Simulation summary

* zirconium(IV) nitride (Zr$_{3}$N$_{4}$) (space group #176): r2SCAN crystallographic density D$_{x}$ 4.59 g/cm3, E$_{hull}$ (compound itself excluded from the hull) 161 meV atom⁻¹, cohesive energy 6.82 eV/atom; vs measured: Zr3N4 (cubic (c-Zr3N4), I-43d): density = 7.15 g/cm³
* Ca$_{4}$V$_{2}$O$_{9}$ (space group #11): r2SCAN+U V/N 16.5 Å³ per atom